First-principles data

- AlInGa6As2Sb6 (space group Cm): r2SCAN In–neighbour distance averaged over the 4 closest atoms 2.763 Å, Al–neighbour distance averaged over the 4 closest atoms 2.644 Å